First-principles data

| formula | system | method | remark | result |
|---|---|---|---|---|
| amorphous mixed oxide of indium, gallium and zinc in the atomic proportions 2:1:1 | Ga atom (neighbours O at 1.83, 1.84 and 1.90 Å; H at 1.64 Å; nearest metal Zn at 2.84 Å; 1.64 Å from the defect) at an O vacancy holding two H (charge +2; as one H on metal and a hydroxyl; the missing O was bonded to 2 Ga and 1 Zn; nearest metals Ga at 1.8 Å, Ga at 1.9 Å, Zn at 2.1 Å, Ga at 2.5 Å and Ga at 3.7 Å) | HSE06 on r²SCAN geometries | such values missed their lab check; a learned potential made the glass | quadrupole coupling C_Q of ⁷¹Ga 19.9 MHz; field-gradient asymmetry η 0.60 |
| InGaZnO$_4$ in a low-density amorphous state at 5.53 g/cm³ | Ga atom (bonded to 4 O; 3.86 Å from the defect) at an O vacancy (charge +2; the missing O was bonded to 1 In, 1 Ga and 1 Zn; nearest metals Ga at 1.8 Å, Zn at 1.8 Å, In at 2.2 Å, Zn at 2.8 Å and Zn at 3.3 Å) | LAK on r²SCAN geometries | such values missed their lab check; a learned potential made the glass | quadrupole coupling C_Q of ⁷¹Ga 20.3 MHz |
| amorphous mixed oxide of indium, gallium and zinc in the atomic proportions 1:3:6 | Ga atom (bonded to 4 O at 1.82 to 1.88 Å), quenched structure 1, no defects | HSE06 on r²SCAN geometries | such values missed their lab check; a learned potential made the glass | quadrupole coupling C_Q of ⁷¹Ga -11.5 MHz |
| Ga$_2$O$_3$ with an amorphous structure | Ga atom (neighbours O at 1.86, 1.87, 1.88 and 1.90 Å; nearest metal Ga at 2.89 Å; 2.11 Å from the defect) at an O vacancy (charge +2; the missing O was bonded to 3 Ga; nearest metals Ga at 1.9 Å, Ga at 2.0 Å, Ga at 2.1 Å, Ga at 2.7 Å and Ga at 2.9 Å) | LAK on r²SCAN geometries | such values missed their lab check; a learned potential made the glass | quadrupole coupling C_Q of ⁷¹Ga -16.8 MHz; field-gradient asymmetry η 0.78 |